Computed values

At the MACE-MPA-0 (machine-learned potential) level, IrCu₅ (space group R-3m, No. 166) shows a single-crystal elastic constant C11 of 266.4 GPa, a single-crystal elastic constant C12 of 123.4 GPa, a single-crystal elastic constant C13 of 20.29 GPa, a single-crystal elastic constant C33 of 318.3 GPa and a single-crystal elastic constant C44 of -32.97 GPa.
According to PET-OMat-S (machine-learned potential), CoAl₃ (space group P4/mmm, No. 123) has a single-crystal elastic constant C11 of 221.1 GPa, a single-crystal elastic constant C12 of 83.40 GPa, a single-crystal elastic constant C13 of 27.56 GPa, a single-crystal elastic constant C33 of 155.8 GPa and a single-crystal elastic constant C44 of -19.91 GPa.
According to GGA-PBEsol, ordered Li₀.₅Na₀.₅O (space group P4/mmm, No. 123) (remark: doubtful: the cell is unstable against strain in DFT) has a single-crystal elastic constant C11 of 63.47 GPa, a single-crystal elastic constant C12 of 90.90 GPa, a single-crystal elastic constant C13 of 22.48 GPa, a single-crystal elastic constant C33 of 132.9 GPa and a single-crystal elastic constant C44 of -17.70 GPa.
At the PET-OMat-S (machine-learned potential) level, Ru₆GeAs (space group R-3m, No. 166) shows a single-crystal elastic constant C11 of 363.8 GPa, a single-crystal elastic constant C12 of 237.1 GPa, a single-crystal elastic constant C13 of 139.1 GPa, a single-crystal elastic constant C33 of 355.0 GPa and a single-crystal elastic constant C44 of -137.6 GPa.
According to PET-OMat-S (machine-learned potential), Cd₂Ge (space group Fm-3m, No. 225) has a single-crystal elastic constant C11 of 37.23 GPa, a single-crystal elastic constant C12 of 42.53 GPa and a single-crystal elastic constant C44 of -10.17 GPa.
According to GGA-PBEsol, ordered Sc₀.₅Ga₀.₅N (space group R-3m, No. 166) (at the lattice parameters of ScInN₂) has a single-crystal elastic constant C11 of 260.0 GPa, a single-crystal elastic constant C12 of 63.13 GPa, a single-crystal elastic constant C13 of 5.78 GPa, a single-crystal elastic constant C33 of 309.3 GPa and a single-crystal elastic constant C44 of 41.00 GPa.
According to GGA-PBEsol, InBN2 (space group P3m1) (remark: doubtful: the cell is unstable against strain in DFT) has a single-crystal elastic constant C11 of 30.46 GPa, a single-crystal elastic constant C12 of 330.4 GPa, a single-crystal elastic constant C13 of 110.0 GPa, a single-crystal elastic constant C33 of 562.8 GPa and a single-crystal elastic constant C44 of 48.71 GPa.
At the MACE-MPA-0 (machine-learned potential) level, AuInGa₄Se₈ (space group F-43m, No. 216) shows a single-crystal elastic constant C11 of 58.89 GPa, a single-crystal elastic constant C12 of 65.65 GPa and a single-crystal elastic constant C44 of 29.28 GPa.
According to MACE-MPA-0 (machine-learned potential), LaBi₂AlO₆ (space group R3, No. 146) has a single-crystal elastic constant C11 of 121.3 GPa, a single-crystal elastic constant C12 of 116.7 GPa, a single-crystal elastic constant C13 of 38.87 GPa, a single-crystal elastic constant C33 of 113.7 GPa and a single-crystal elastic constant C44 of 11.99 GPa.
At the PET-OMat-S (machine-learned potential) level, PdNiSi (space group F-43m) shows a single-crystal elastic constant C11 of 162.6 GPa, a single-crystal elastic constant C12 of 147.2 GPa and a single-crystal elastic constant C44 of -7.61 GPa.
At the SevenNet-l3i5 (machine-learned potential) level, CaRuO₂Te (space group P4/mmm, No. 123) shows a single-crystal elastic constant C11 of 174.7 GPa, a single-crystal elastic constant C12 of 153.2 GPa, a single-crystal elastic constant C13 of 26.88 GPa, a single-crystal elastic constant C33 of 177.1 GPa and a single-crystal elastic constant C44 of -4.01 GPa.
According to SevenNet-0 (machine-learned potential), HgSbSe2 (space group R-3m) (on the lattice of NaSbSe2) has a single-crystal elastic constant C11 of 56.74 GPa, a single-crystal elastic constant C12 of 32.70 GPa, a single-crystal elastic constant C13 of 19.39 GPa, a single-crystal elastic constant C33 of 23.13 GPa and a single-crystal elastic constant C44 of -11.09 GPa.
At the PBE+D3(BJ) level, Mg₂SbCl (space group R3m, No. 160) (remark: doubtful: the cell is unstable against strain in DFT) shows a single-crystal elastic constant C11 of 68.09 GPa, a single-crystal elastic constant C12 of 40.76 GPa, a single-crystal elastic constant C13 of 16.51 GPa, a single-crystal elastic constant C33 of 32.07 GPa and a single-crystal elastic constant C44 of 18.32 GPa.
According to CHGNet 0.3.0 (machine-learned potential), CsCl-type CoFe has a single-crystal elastic constant C11 of 135.3 GPa, a single-crystal elastic constant C12 of 161.4 GPa and a single-crystal elastic constant C44 of 110.0 GPa.
According to SevenNet-l3i5 (machine-learned potential), GeZnO₂ (space group P3m1, No. 156) (remark: doubtful: it relaxed to a cell whose proportions differ from the given one's by over 8%) has a single-crystal elastic constant C11 of 132.7 GPa, a single-crystal elastic constant C12 of 93.61 GPa, a single-crystal elastic constant C13 of 32.15 GPa, a single-crystal elastic constant C33 of 65.08 GPa and a single-crystal elastic constant C44 of -8.17 GPa.
According to GGA-PBEsol, HfSiC₂ (space group R3m, No. 160) (remark: doubtful: the cell is unstable against strain in DFT) has a single-crystal elastic constant C11 of 295.4 GPa, a single-crystal elastic constant C12 of 98.86 GPa, a single-crystal elastic constant C13 of 101.4 GPa, a single-crystal elastic constant C33 of 376.5 GPa and a single-crystal elastic constant C44 of -12.15 GPa.
According to CHGNet 0.3.0 (machine-learned potential), MnCuSb (space group F-43m, No. 216) (at the lattice parameters of MnPtSb) has a single-crystal elastic constant C11 of 45.16 GPa, a single-crystal elastic constant C12 of 47.74 GPa and a single-crystal elastic constant C44 of 1.82 GPa.
According to PET-OMAD-S (machine-learned potential), RuMg (space group P4/mmm) (remark: doubtful: the cell is unstable against strain in DFT) has a single-crystal elastic constant C11 of 152.9 GPa, a single-crystal elastic constant C12 of 214.4 GPa, a single-crystal elastic constant C13 of 90.62 GPa, a single-crystal elastic constant C33 of 223.0 GPa and a single-crystal elastic constant C44 of 72.51 GPa.
At the EAM (force field) level, TaCu (space group P-6m2, No. 187) shows a single-crystal elastic constant C11 of 75.78 GPa, a single-crystal elastic constant C12 of 251.7 GPa, a single-crystal elastic constant C13 of 53.78 GPa, a single-crystal elastic constant C33 of 243.8 GPa and a single-crystal elastic constant C44 of 27.80 GPa.
At the GGA-PBE level, HfGeO4 (space group P-4m2) (remark: doubtful: the cell is unstable against strain in DFT) shows a single-crystal elastic constant C11 of 238.8 GPa, a single-crystal elastic constant C12 of 259.6 GPa, a single-crystal elastic constant C13 of 72.76 GPa, a single-crystal elastic constant C33 of 179.0 GPa and a single-crystal elastic constant C44 of -663.7 GPa.
According to GGA-PBE, BeSc₂P₂Se (space group P-6m2, No. 187) (remark: doubtful: the cell is unstable against strain in DFT) has a single-crystal elastic constant C11 of 87.83 GPa, a single-crystal elastic constant C12 of 39.82 GPa, a single-crystal elastic constant C13 of 46.11 GPa, a single-crystal elastic constant C33 of 160.2 GPa and a single-crystal elastic constant C44 of -18.24 GPa.
According to GGA-PBE, AuCu2 (space group Fm-3m) (remark: doubtful: the cell is unstable against strain in DFT) has a single-crystal elastic constant C11 of 87.69 GPa, a single-crystal elastic constant C12 of 97.52 GPa and a single-crystal elastic constant C44 of -15.66 GPa.
At the PET-OMat-S (machine-learned potential) level, RuNi₂Al (space group Fm-3m, No. 225) shows a single-crystal elastic constant C11 of 155.9 GPa, a single-crystal elastic constant C12 of 216.7 GPa and a single-crystal elastic constant C44 of 97.48 GPa.
At the MACE-MPA-0 (machine-learned potential) level, Ca₃ZrCAs₂ (space group P-6m2, No. 187) shows a single-crystal elastic constant C11 of 45.84 GPa, a single-crystal elastic constant C12 of 69.19 GPa, a single-crystal elastic constant C13 of 45.73 GPa, a single-crystal elastic constant C33 of 59.64 GPa and a single-crystal elastic constant C44 of 22.55 GPa.
According to MACE-MPA-0 (machine-learned potential), Ru₃Pt₂ (space group P-3m1, No. 164) has a single-crystal elastic constant C11 of 206.1 GPa, a single-crystal elastic constant C12 of 271.9 GPa, a single-crystal elastic constant C13 of 139.4 GPa, a single-crystal elastic constant C33 of 274.7 GPa and a single-crystal elastic constant C44 of 8.01 GPa.
According to MACE-MPA-0 (machine-learned potential), PbMg₃S₄ (space group R3m, No. 160) has a single-crystal elastic constant C11 of 55.96 GPa, a single-crystal elastic constant C12 of 45.64 GPa, a single-crystal elastic constant C13 of 29.96 GPa, a single-crystal elastic constant C33 of 82.87 GPa and a single-crystal elastic constant C44 of -20.97 GPa.
At the PET-OMat-S (machine-learned potential) level, TaRuCoPt (space group P4mm) shows a single-crystal elastic constant C11 of 216.0 GPa, a single-crystal elastic constant C12 of 236.7 GPa, a single-crystal elastic constant C13 of 174.4 GPa, a single-crystal elastic constant C33 of 344.7 GPa and a single-crystal elastic constant C44 of 93.91 GPa.
According to EAM (force field), Mg (space group Im-3m, No. 229) has a single-crystal elastic constant C11 of 35.30 GPa, a single-crystal elastic constant C12 of 36.30 GPa and a single-crystal elastic constant C44 of 29.79 GPa.
At the RPBE level, Sn₂N₂S (space group P6₃/mmc, No. 194) (remark: doubtful: the cell is unstable against strain in DFT) shows a single-crystal elastic constant C11 of 123.3 GPa, a single-crystal elastic constant C12 of 124.2 GPa, a single-crystal elastic constant C13 of 77.62 GPa, a single-crystal elastic constant C33 of 160.3 GPa and a single-crystal elastic constant C44 of -37.24 GPa.
At the GGA-PBEsol level, cubic HfO2 (space group Fm-3m) (remark: doubtful: two programs disagree under PBEsol) shows a single-crystal elastic constant C11 of 595.8 GPa.
According to EAM (force field), bcc Ni (remark: doubtful: the cell is unstable against strain in DFT) has a single-crystal elastic constant C11 of 101.9 GPa, a single-crystal elastic constant C12 of 165.1 GPa and a single-crystal elastic constant C44 of 135.6 GPa.
According to SevenNet-l3i5+D3(BJ) (machine-learned potential), LaAlO3 (space group P3m1) (remark: doubtful: the cell is unstable against strain in DFT) has a single-crystal elastic constant C11 of 150.6 GPa, a single-crystal elastic constant C12 of 134.6 GPa, a single-crystal elastic constant C13 of 57.17 GPa, a single-crystal elastic constant C33 of 87.23 GPa and a single-crystal elastic constant C44 of 40.64 GPa.